## rhombohedral caesium germanium iodide, (112̄0) facet
DFT-r2SCAN results
surface energy σ: 0.08 J m-2